Compound  Space group  System  Theory  DOS near EF (about ±0.2 eV) [states/eV per atom]
orthorhombic BaZn2  Imma  (110) surface, film 10.5 angstroms in thickness  AM05  0.617
tetragonal Sr2YCu3O6  P4/mmm  (101) surface, film 3.6 angstroms in thickness  r²SCAN+D3(BJ)-ATM  1.243